According to HSE06 on r²SCAN geometries, a Zn atom (bonded to 4 O; 3.92 Å from the defect) at interstitial H (charge +1; as a hydroxyl; nearest metals In at 2.5 Å, In at 2.6 Å, Ga at 2.6 Å, Zn at 2.7 Å and In at 2.7 Å) in amorphous phase of In-Ga-Zn-O with 2:1:3 cation stoichiometry (remark: such values missed their lab check; a learned potential made the glass) has an electric quadrupole interaction constant C_Q(⁶⁷Zn) of 16.7 MHz.